DFT results

r²SCAN+rVV10 gives Ba6SrBi3F8 (space group #123) a calculated density of 6.10 g/cm³, a decomposition energy (negative if stable) of 10 meV atom⁻¹, a cohesive energy (E_coh) of 4.85 eV per atom and a DOS at E_F of 0.15 per eV per atom.
r²SCAN predicts that Mg2AlTaN4 (space group #7) has a calculated density of 5.24 g/cm³, a decomposition energy (negative if stable) of 38 meV atom⁻¹ and a cohesive energy (E_coh) of 5.63 eV per atom.
r²SCAN predicts that GaPON2 (space group P21) has a calculated density of 3.86 g/cm³, a decomposition energy (negative if stable) of -71 meV atom⁻¹ and a cohesive energy (E_coh) of 4.86 eV per atom.
HSE06 gives NaCa3Mg8P7S (space group #156) a calculated density of 2.24 g/cm³.
GGA-PBEsol gives Lu5YN4 (space group #166) a calculated density of 10.42 g/cm³, a decomposition energy (negative if stable) of 35 meV atom⁻¹ and a DOS at E_F of 0.43 per eV per atom.
r²SCAN gives ScAl3O6 (space group #8) a calculated density of 3.59 g/cm³, a decomposition energy (negative if stable) of 60 meV atom⁻¹ and a cohesive energy (E_coh) of 6.57 eV per atom.
r²SCAN gives ZrW2N4 (space group P-3m1) a calculated density of 10.52 g/cm³, a cohesive energy (E_coh) of 6.36 eV per atom and a DOS at E_F of 0.44 per eV per atom.
GGA-PBEsol predicts that Y4GaS3 (space group #166) has a calculated density of 5.06 g/cm³, a decomposition energy (negative if stable) of 37 meV atom⁻¹ and a DOS at E_F of 0.41 per eV per atom.
r²SCAN+rVV10 gives cesium tetrabromozincate (space group #62) a calculated density of 4.20 g/cm³, a decomposition energy (negative if stable) of -18 meV atom⁻¹ and a cohesive energy (E_coh) of 2.99 eV per atom.
r²SCAN predicts that CaB2C14 (space group #44) has a calculated density of 1.98 g/cm³, a decomposition energy (negative if stable) of 57 meV atom⁻¹ and a cohesive energy (E_coh) of 7.20 eV per atom.
vdW-DF3-opt2 predicts that Ga4Si2As2TeSe3 (space group P3m1) has a calculated density of 4.71 g/cm³ and a decomposition energy (negative if stable) of 33 meV atom⁻¹.
r²SCAN predicts that LiBiS2 (space group P3m1) has a calculated density of 4.94 g/cm³, a decomposition energy (negative if stable) of 6 meV atom⁻¹ and a cohesive energy (E_coh) of 3.29 eV per atom.
r²SCAN+rVV10 gives Zr3WS8 (space group P312) a calculated density of 4.48 g/cm³, a decomposition energy (negative if stable) of 6 meV atom⁻¹ and a cohesive energy (E_coh) of 5.82 eV per atom.
r²SCAN gives Au3InO6 (space group #12) a calculated density of 9.61 g/cm³, a decomposition energy (negative if stable) of 13 meV atom⁻¹ and a cohesive energy (E_coh) of 3.56 eV per atom.
r²SCAN gives RbZn2Sb2 (space group #12) (NSP calculation) a calculated density of 5.13 g/cm³, a cohesive energy (E_coh) of 2.05 eV per atom and a DOS at E_F of 0.376 per eV per atom.
GGA-PBEsol gives Re2OsC (space group #194) a calculated density of 19.68 g/cm³, a decomposition energy (negative if stable) of 228 meV atom⁻¹ and a DOS at E_F of 0.75 per eV per atom.
r²SCAN gives NaAuGe2Cl6 (space group #205) a calculated density of 3.37 g/cm³, a decomposition energy (negative if stable) of 13 meV atom⁻¹ and a cohesive energy (E_coh) of 3.10 eV per atom.
r²SCAN gives Mn5GeO12 (space group Cmmm) a calculated density of 5.41 g/cm³, a decomposition energy (negative if stable) of 3 meV atom⁻¹ and a cohesive energy (E_coh) of 4.98 eV per atom.
When OsP2 (orthorhombic, Pnnm) is measured, the density is 9.47 g/cm³. rev-vdW-DF2 gives OsP2 (space group Cmce) a calculated density of 9.61 g/cm³ and a DOS at E_F of 0.03 per eV per atom.
r²SCAN predicts that strontium hexaaluminate (space group #186) has a calculated density of 4.02 g/cm³, a decomposition energy (negative if stable) of -5 meV atom⁻¹ and a cohesive energy (E_coh) of 6.41 eV per atom.
r²SCAN predicts that cadmium peroxide (space group #64) has a calculated density of 6.56 g/cm³ and a cohesive energy (E_coh) of 2.80 eV per atom.
r²SCAN+U gives β-chromium phosphate a calculated density of 3.94 g/cm³ and a decomposition energy (negative if stable) of -36 meV atom⁻¹.
r²SCAN predicts that La2LuV3O12 (space group #15) has a calculated density of 5.79 g/cm³, a decomposition energy (negative if stable) of 33 meV atom⁻¹ and a cohesive energy (E_coh) of 6.59 eV per atom.
r²SCAN gives TlAgGeTe3 (space group #63) (NSP calculation) a calculated density of 7.62 g/cm³, a cohesive energy (E_coh) of 2.69 eV per atom and a DOS at E_F of 0.384 per eV per atom.
r²SCAN+rVV10 gives Ba4PdAs2 (space group #122) a calculated density of 5.60 g/cm³, a decomposition energy (negative if stable) of 9 meV atom⁻¹ and a cohesive energy (E_coh) of 3.91 eV per atom.
r²SCAN+rVV10 gives WMoO2S2 (space group Pmc21) a calculated density of 7.26 g/cm³, a decomposition energy (negative if stable) of 144 meV atom⁻¹ and a cohesive energy (E_coh) of 5.78 eV per atom.
r²SCAN gives ScZr3Ru4 (space group #166) a calculated density of 8.78 g/cm³, a decomposition energy (negative if stable) of -3 meV atom⁻¹ and a DOS at E_F of 0.26 per eV per atom.
vdW-DF-cx gives YGaH (space group #63) a calculated density of 5.74 g/cm³, a decomposition energy (negative if stable) of 13 meV atom⁻¹ and a DOS at E_F of 0.35 per eV per atom.
r²SCAN predicts that Zr2MoCo2 (space group #71) has a calculated density of 8.03 g/cm³, a decomposition energy (negative if stable) of 169 meV atom⁻¹, a cohesive energy (E_coh) of 5.38 eV per atom and a DOS at E_F of 1.17 per eV per atom.
r²SCAN predicts that HfTa2Sb (space group #63) (NSP calculation) has a calculated density of 13.85 g/cm³, a cohesive energy (E_coh) of 6.51 eV per atom and a DOS at E_F of 0.475 per eV per atom.
r²SCAN predicts that Ta3B2N (space group Cmmm) has a calculated density of 14.32 g/cm³ and a DOS at E_F of 0.415 per eV per atom.
r²SCAN+U gives ZnMnMo3O8 (space group P63mc) a calculated density of 6.08 g/cm³ and a decomposition energy (negative if stable) of 99 meV atom⁻¹.